First-principles data

cubic silver phosphate, (001) plane strained biaxially by +0.75% by PBEsol (remark: doubtful: the gap is so narrow that the bands may be crossed or inverted) → calculated VBM–CBM gap 0.06 eV
Cu2Ga2S5 (space group P63/mmc) by r2SCAN+rVV10 → calculated VBM–CBM gap 0.00 eV
MnRuBr6 (space group C2/m) by PBEsol+DMFT → calculated VBM–CBM gap 0.40 eV
Sc3Hf2TaCo6 (space group Cmmm) by optB88-vdW → calculated VBM–CBM gap 0.00 eV
Cs3Au2I (space group P4/mmm) by vdW-DF2 → calculated VBM–CBM gap 1.79 eV
MgLa4Ag2Zn (space group R-3m), uniaxial strain ε = -0.5% along [0001] by LDA+SOC → calculated VBM–CBM gap 0.00 eV
K2NiF4-type dicalcium silicate, under 16 GPa by HSE06 → calculated VBM–CBM gap 6.11 eV
VSiC2 (space group P3m1), +1% strain along [11-20], no Poisson relaxation by LDA → calculated VBM–CBM gap 0.00 eV
Zr4MoN5 (space group R-3m) by PBEsol+DMFT → calculated VBM–CBM gap 0.00 eV
Bi7PS12 (space group Pm) by B3LYP → calculated VBM–CBM gap 1.86 eV
Pd2Se3 (space group R-3), on the lattice of Pd2Te3 by r2SCAN → calculated VBM–CBM gap 0.00 eV
Fe13Ni (space group Amm2), (100) plane strained biaxially by +0.75% by PBEsol (remark: doubtful) → calculated VBM–CBM gap 0.00 eV
Ta4Pt5Pd (space group P4/mmm), cell parameters taken from V4Pt5Pd by r2SCAN → calculated VBM–CBM gap 0.00 eV
K2PbI4 (space group Imma) by DD-RSH-CAM → calculated VBM–CBM gap 2.33 eV
ordered Sc0.25Al0.75N (space group R3m), (11-20) plane strained biaxially by -1.5% by DD-r2SCANH → calculated VBM–CBM gap 4.83 eV
C3H5P3O8 (space group Cmc21) by GW (G0W0@r2SCAN) → calculated VBM–CBM gap 7.96 eV